DFT results

hexagonal Li₃P in P6₃/mmc, +1.5% biaxial strain in the (11-20) plane by r²SCAN -> hole mass (harmonic mean over directions) 0.620 m_e